The reaction B-O + HF → B-F + H-O of one molecule with one B-O bond in borophosphosilicate glass with three B and two P to 14 Si (modelled as Si28B6P4O75) (at one 1.36 Å bond picked as typical, with the attacked B bonded to 3 O, and the leaving O to 1 B and 1 Si at an angle of 127° to the bond) was studied in r²SCAN+rVV10 (remark: not checked against measurements; the glass is a bond-switching model), where its energy of the pre-reaction complex relative to the gas-phase molecule and the bare glass equals -0.71 eV.

CH3CH2CH3 adsorbed on CoSi(100) exposing both Co and Si atoms was studied in detailed balance with unit sticking on optB88-vdW//rev-vdW-DF2 (remark: the same calculation in rev-vdW-DF2 missed its lab check on binding energies), where its log10 of the desorption rate constant in s⁻¹ at 200 °C equals 9.7, its log10 of the desorption rate constant in s⁻¹ at 300 °C equals 10.6 and its log10 of the desorption rate constant in s⁻¹ at 400 °C equals 11.2.

A pair made of an O vacancy and N substituting for O in hafnon (hafnium silicate) (charge +2, spin 1/2, about Cs symmetry, nucleus: O with 1 Si at 1.63 Å and 2 Hf at 2.12 to 2.30 Å, 2.71 Å from the atom with the most spin, mean of 2 alike) was studied in PBEsol on HSE06 geometries, where its isotropic ¹⁷O HFCC equals -11.1 MHz, its b(¹⁷O) in A∥ = a + 2b equals -6.88 MHz and its N↑ − N↓ in the atom's Voronoi cell equals 0.042 electrons.

A surface Si atom (bonded to 2 Si, and to 2 Cl of the adsorbate; 0.7 Å above the adsorbate-free surface's top heavy atom) beside reacted Cl2 (split into 2 × Cl (on Si)) on Si(111), with one H on each top Si atom (coverage 0.87 per nm²) was studied in r²SCAN on r²SCAN+rVV10 geometries (remark: other products may be lower), where its ground-state Bader charge of Si equals 1.22 e and its Bader charge on Si in the core-hole state, including the charge of the hole equals 0.35 e.